Calculated properties

Formula	Symmetry	Case	Functional	Remark	Result
α-cristobalite SiO2(101) with 4.9 single silanols per nm²	-	reaction O-B(OMe)2* + H2O → O-B(OH)(OMe)* + MeOH (co-reactant's ligand exchange; following O-H* + B(OMe)3 → O-B(OMe)2* + MeOH; the grafted B is bonded to one O of the surface), 1.63 nm² cell	transition-state theory on HSE06-D3(BJ)//r2SCAN+rVV10 with a ωB97M-V cluster correction	r2SCAN+rVV10 missed its lab check on barriers; a higher saddle may lie on the way; the products lie above the transition state	log10 of the first-order rate constant in s⁻¹ for barrier crossing from the adsorbed state at 300 °C 3.8; log10 of the first-order rate constant in s⁻¹ for barrier crossing from the adsorbed state at 400 °C 4.9
tetragonal Ru2Al3	I4/mmm, No. 139	Ge_Al defect, lowest-energy inequivalent site	optB86b-vdW on r2SCAN geometries	not checked against measurements	heat of solution of germanium (references: bulk Ge and bulk Al) 0.50 eV
amorphous Ga2O3	-	O atom (neighbours Ga at 1.89 Å (which has 4 O), Ga at 1.91 Å (4 O), Ga at 2.01 Å (5 O); 1.68 Å from the defect) at an O vacancy (charge +2; the missing O was bonded to 3 Ga; nearest metals Ga at 1.6 Å, Ga at 2.0 Å, Ga at 2.1 Å, Ga at 3.6 Å and Ga at 3.6 Å)	LAK with a full core hole on r2SCAN geometries	such values missed their lab check; a learned potential made the glass; includes a lasting rearrangement of the glass	O K-edge onset energy relative to that of the same atom in the defect-free cell 0.45 eV; O K-edge XAS centroid shift vs. the same atom in the defect-free structure -0.45 eV
hydroxylated rutile SnO2(110), with 4.7 terminal OH and 4.7 bridging OH per nm²	-	reaction O-ZnEt* + H2O → O-Zn(OH)* + C2H6 (co-reactant's ligand exchange; following O-H* + ZnEt2 → O-ZnEt* + C2H6; the grafted Zn is bonded to one O and one OH of the surface), 1.29 nm² cell	transition-state theory on RPBE//r2SCAN+rVV10	r2SCAN+rVV10 missed its lab check on barriers; a lower path may exist; sensitive to the slab's thickness	log10(rate/s⁻¹) per free site from the gas at 1 Torr, 100 °C -9.5; log10(rate/s⁻¹) per free site from the gas at 1 Torr, 200 °C -7.3; log10(rate/s⁻¹) per free site from the gas at 1 Torr, 300 °C -5.8; log10(rate/s⁻¹) per free site from the gas at 1 Torr, 400 °C -4.8; log₁₀ of the first-order rate constant for reaction from the adsorbed state, in s⁻¹, at 100 °C -1.1; log₁₀ of the first-order rate constant for reaction from the adsorbed state, in s⁻¹, at 200 °C 1.8
splitting of CH2CCHC* into CH2C* and CHC* on the (111) face of iridium with preadsorbed carbon at 3.9 × 10¹⁴ cm⁻²	-	simulation cell of 1.03 nm² in the surface plane	r2SCAN+rVV10//rev-vdW-DF2	not checked against measurements; the layer rearranges into a higher form than its reference, and a lower one may exist; the search may have missed a lower arrangement of the layer	ΔrE for separately adsorbed species 0.54 eV
surface dissociation step CH2CH* + * → C2H2* + H* on Al/Ru-terminated RuAl(110)	-	-	r2SCAN+rVV10//rev-vdW-DF2	not checked against measurements; the slab's lower magnetic state isn't used	ΔrE for separately adsorbed species -0.97 eV
amorphous multicomponent oxide with In, Ga and Zn cations in a mole ratio of 4:2:3	-	O atom (neighbours Zn at 1.93 Å (which has 5 O), In at 2.06 Å (6 O), In at 2.07 Å (5 O)), defect-free quenched configuration #5, spectral broadening 1 eV, measured ZnO peak used as the energy calibration standard	r2SCAN with half a core hole	not checked against measurements; a learned potential made the glass	X-ray absorption cross-section σ at O K-edge peak 1 of 3 0.93 Mb; O K-edge XAS peak cross-section (peak 2 of 3) 0.97 Mb; O K-edge XAS peak height (absolute cross section, 3rd of 3 peaks) 0.94 Mb
amorphous InGaZnO4	-	H atom (neighbours Ga at 1.61 Å (which has 3 O), Zn at 2.16 Å (4 O), In at 2.26 Å (5 O); nearest O at 2.42 and 2.67 Å) at an O vacancy holding one H (charge 0; as H on metal; the missing O was bonded to 1 In, 2 Ga and 1 Zn; nearest metals Ga at 1.8 Å, Zn at 2.1 Å, In at 2.3 Å, Ga at 2.4 Å and In at 3.3 Å)	HSE06 on r2SCAN geometries	not checked against measurements; a learned potential made the glass; it may ionize in a larger cell; this form is never the stable one in HSE06	¹H Fermi contact hyperfine coupling 5.5 MHz; smallest-magnitude principal value of the ¹H hyperfine tensor 4.7 MHz; ¹H hyperfine coupling tensor principal component (intermediate in magnitude) 5.2 MHz; principal ¹H hyperfine coupling constant of greatest magnitude 6.6 MHz
a-TiSi2O6	-	reaction Si-O + NH3 → Si-NH2 + H-O of one molecule with one Si-O bond, at the bond with the lowest-energy activated complex found	r2SCAN+rVV10	barely checked against measurements; a learned potential made the glass; probably about 0.2 eV too low, to judge by coupled cluster on molecules; the search is unsure in glasses with a metal; includes the molecule's move from another atom, where it may react more easily	ETS − E(lowest state of the molecule beside the bond) 1.03 eV
O-transfer step from adsorbed CH2CCH2O to the Co(0001) surface, CH2CCH2O* → CH2CCH2* + O*	-	-	r2SCAN+rVV10//rev-vdW-DF2	not checked against measurements; the program warned about an electronic state	ΔrE for separately adsorbed species -0.32 eV
amorphous InZnO_x (In/Zn = 2/1)	-	O atom (bonded to 2 In and 2 Zn; 3.45 Å from the defect) at an O vacancy (charge +2; the missing O was bonded to 1 In and 3 Zn; nearest metals Zn at 1.9 Å, Zn at 2.3 Å, Zn at 2.4 Å, In at 2.5 Å and In at 3.3 Å)	r2SCAN meta-GGA	such values missed their lab check; a learned potential made the glass	nuclear quadrupole coupling constant C_Q of ¹⁷O 2.12 MHz; quadrupolar asymmetry parameter ηQ 0.53
cubic diamond (carbon)	-	Rh_C defect, spin magnetic moments of 0 and 1 μB in charge states +1 and 0, respectively	HSE06 hybrid DFT	-	(0/+) defect level above the top of the valence band 2.87 eV; (0/+) defect level below the bottom of the conduction band 2.42 eV
RuCl4 on B/Ru(0001) at an B precoverage of 23.6 atoms/nm²	-	simulation cell of 1.02 nm² in the surface plane	rev-vdW-DF2	this method missed its lab check on clean surfaces; the surface itself rearranges; a bond is so stretched that an adsorbate may be little more than its pieces; an adsorbed state may be short-lived; the layer has a lower arrangement that the search missed; the search may have missed a lower arrangement of the layer	ΔE_ads (negative for stable adsorption) -4.62 eV
gaseous Cr(CO)2	-	name: dicarbonylchromium	G0W0@ωB97X-D3(BJ)//ωB97X-D3(BJ)	not checked against measurements; spin-contaminated	binding energy of the occupied level numbered 7 from the HOMO, degenerate sets counted once 13.7 eV; binding energy of the occupied level numbered 8 from the HOMO, degenerate sets counted once 13.7 eV; binding energy of the occupied level numbered 9 from the HOMO, degenerate sets counted once 14.4 eV; binding energy of the occupied level numbered 10 from the HOMO, degenerate sets counted once 15.5 eV; binding energy of the occupied level numbered 11 from the HOMO, degenerate sets counted once 16.0 eV; binding energy of the occupied level numbered 12 from the HOMO, degenerate sets counted once 16.7 eV
(-111) face of monoclinic-phase HfO2 hydroxylated to 2.3 terminal and 2.3 bridging OH nm⁻² with 2.3 coadsorbed H2O nm⁻²	-	C atom (bonded to O and Mo; one of 6 alike) of intact adsorbed Mo(CO)6, areal coverage of 0.76 per square nanometer	PBEsol ΔSCF on r2SCAN+rVV10 geometries	not checked against measurements; less sure, as electrons probably drifted into a level that the hole pulls down	C 1s binding energy shift referenced to the C bonded to O and Mo in gas-phase hexacarbonylmolybdenum -0.53 eV
Cu segregated to the Σ3 (112)[1-10] coherent twin STGB in body-centred cubic W	-	substitutional (W replaced), solute loading 2.71 atoms per nm²	r2SCAN + Landauer transport	this method missed its lab check on pure metals' clean boundaries; may not be converged	solute-induced increase in specific grain boundary resistance 0.268 fΩ m²; resistance-area product 1.26 fΩ m²; mean reflection coefficient for electrons 51.4 %; areal Landauer conductance 0.4070 ×10¹⁵ S/m²
Nb adatom on Pd(100)	-	-	transition-state theory on PBEsol	the same calculation in r2SCAN+rVV10 missed its lab check on barriers; the adatom is metastable, as it's lower once it enters or rearranges the surface; the prefactor is assumed, and may be tenfold off	surface exchange rate per path for the adatom at 25 °C 2e+07 s⁻¹; surface exchange rate per path for the adatom at 100 °C 2.3e+08 s⁻¹; surface exchange rate per path for the adatom at 250 °C 3.8e+09 s⁻¹; surface exchange rate per path for the adatom at 400 °C 1.8e+10 s⁻¹
α-Al2O3 (surface orientation (1-102), no adsorbates)	-	ordered monolayer of the thiol C18H38S (R-SH → RS* + H*, R = octadecyl, H* on a surface anion), coverage 4.11 molecules nm⁻², 1 per surface cell	rev-vdW-DF2	not checked against measurements	monolayer formation energy per molecule from the uncoated substrate and the vapor (negative values favorable) -2.96 eV; SAM formation energy per area vs the unfunctionalized surface and gas-phase precursor (favorable when negative) -12.2 eV/nm²
Si in place of C close to the boundary between the Al2O3 film and the 4H-SiC(0001) substrate	-	z = 5.8 Å on the 4H-SiC side of interface 2 (C-face (000-1) 4H-SiC against Al2O3), bonded to 4 Si atoms	HSE06 hybrid DFT	one site in one model; shallow levels aren't counted	stable charge state q at EF = EV (4H-SiC) 1 e; lowest-formation-energy charge state at the 4H-SiC conduction band minimum 0.00 e
amorphous Ga-Zn oxide (Ga:Zn = 1:1)	-	O atom (of a hydroxyl; neighbours Zn at 1.99 Å (which has 4 O), Zn at 2.01 Å (4 O), Zn at 2.18 Å (3 O); H at 0.992 Å; 0.99 Å from the defect) at interstitial H (charge -1; as a hydroxyl; nearest metals Zn at 2.3 Å, Zn at 2.5 Å, Zn at 2.6 Å, Zn at 2.6 Å and Ga at 2.8 Å)	HSE06 ΔSCF on r2SCAN geometries	a learned potential made the glass; metals trap two of the electrons; without the cell's charged background, about 0.2 eV higher per unit of positive charge	ΔEB(O 1s) with respect to the pristine-film O average 0.24 eV
MgO	Fm-3m	B on Mg's site next to Sc on Mg's site, charge -1, Cs symmetry, local vibrational mode: the only one, mainly a stretch of O-B	r2SCAN meta-GGA	its lab check passed, but had no case like this	harmonic frequency 1096 cm-1; harmonic local-mode frequency with boron-10 substituted for the defect's boron-11 atom 1125 cm-1; harmonic vibrational frequency with ¹⁸O substituted for ¹⁶O at an O site 1.38 Å from the defect B atom 1069 cm-1
SiH3OCH(CH3)2 adsorbed on the (131) surface of C54-phase TiSi2 with mixed Si/Ti termination (lattice parameters a < b < c)	-	-	rev-vdW-DF2	some starts fell apart, so it may be short-lived	maximum Si–H bond distance in the adsorbate 1.74 Å
the transition state of the gas-phase ligand exchange BCl(CH2CH3)2 + Zn(C2H5)2 → B(CH2CH3)3 + Zn(C2H5)Cl	-	singlet path	ωB97X-D3(BJ)	-	breaking boron–chlorine bond distance 1.88 Å; Mayer bond order (MBO) of the B–Cl bond being broken 0.96; breaking zinc–carbon bond distance 2.02 Å; Mayer bond order (MBO) of the Zn–C bond being broken 0.81; interatomic distance R(B-C) of the incipient bond 2.39 Å; MBO(B···C) for the bond being formed 0.22
bare anatase TiO2(101)	-	Cl atom (in Cl3Si; bonded to Si) of reacted SiCl4 (split into Cl3Si (on O and Ti) and Cl (on Ti)), coverage 0.86 per nm²	HSE06 ΔSCF on r2SCAN+rVV10 geometries	its lab check passed, but had no case like this; other products may be lower	Cl 2p3/2 BE (vs. E_vac of the adsorbate-free surface, one-point calibration to experiment) 205.56 eV
a shorted capacitor of polar (Pca21) Hf0.5Zr0.5O2 (001) between Mo(110) electrodes	-	8 cation planes thick, ordered alloy, bcc Mo strained to fit the film, abrupt single-domain model, polarization counted from cubic fluorite, with Mo in place of all the outermost cations and 1 O added for each outermost cation at its top interface, polarized away from the top interface	PBEsol with a finer k-mesh on r2SCAN+rVV10 geometries	the same calculation in HSE06 missed its lab check; sensitive to spin; the film became distorted at an interface	n-type Schottky barrier with polarisation pointing away from the interface 2.35 eV; electron Schottky barrier height with polarization pointing toward the interface 1.19 eV; hole Schottky barrier height with polarization pointing away from the interface 1.71 eV; p-type SBH (polarization into the interface) 2.86 eV
SiH3 on Co/Si-terminated CoSi(100) with 0.6 iPr-dad nm⁻² preadsorbed	-	1.56 nm² cell, iPr-dad: 1,4-diisopropyl-1,4-diazabutadiene	rev-vdW-DF2	-	nearest-neighbour Si_ads–Co_surf distance 2.27 Å; nearest-neighbour distance from adsorbate Si to surface Si 2.75 Å; nearest-neighbour H_ads–Co_surf distance 1.57 Å; maximum Si–H bond distance in the adsorbate 1.78 Å
amorphous InZnO_x (In/Zn = 1/5)	-	O atom (bonded to 1 In and 3 Zn at 1.93 to 2.13 Å), quenched sample no. 5, free of defects	LAK on r2SCAN geometries	such values missed their lab check; a learned potential made the glass	nuclear quadrupole coupling constant C_Q of ¹⁷O -0.72 MHz
isolated F adatom on 2% biaxially compressed free-standing monolayer 2H-MoS2	-	-	r2SCAN+rVV10	-	stable defect charge q (EF = midgap) 0.00 e
the intermediate in the aqueous cleavage of the Si-H bond of Si(SiH3)(OH)2-H (a cluster model of silicon) by HF2⁻ with NH4⁺	-	3 further explicit waters, etchant at 1 mol/L, its parts already together, associative path; at this point: adduct	B3LYP-D4/C-PCM	-	internuclear distance of the scissile Si–H bond to the leaving group 1.485 Å; Si–F distance to the incoming group 1.851 Å; angle subtended at the central atom by the added group and the leaving group 86 deg
h-boron nitride	P6_3/mmc, No. 194	V_N–Mg_B, at the measured lattice, charge -2, atom: Mg with 3 N at 1.92 to 2.34 Å and 2 B at 2.29 to 2.30 Å, part of the defect	r2SCAN meta-GGA	the vacancy's electrons may be shared out unevenly	net Bader charge on Mg in the ground state 1.56 e
CH3OH* → CH2OH* + H* step on the (111) facet of Rh precovered with 1.3 hfac per nm²	-	1.57 nm² cell, hfac: hexafluoroacetylacetonate	RPBE//rev-vdW-DF2	-	forward barrier Ea,fwd, referenced to the adsorbed reactant 0.96 eV; reverse Ea relative to isolated adsorbed products 0.71 eV
elemental silicon	-	Zn_Si–Te_Si, net charge +1, electron spin 1/2, roughly Cs local symmetry	PBEsol on HSE06 geometries	probably depends on the cell's size	spin population summed over all Si atoms 0.92 electrons; spin population summed over all Te atoms 0.01 electrons; spin population summed over all Zn atoms 0.07 electrons